crystal; symmetry; system; method; volume [Å^3/atom]
rhombohedral SbGaSeTe2; R3m; at 4 GPa; vdW-DF-C09; 25.7
Bi2Sb2Se3Te3; R3m; R3m order with 0% unlike pairs; rev-vdW-DF2; 30.7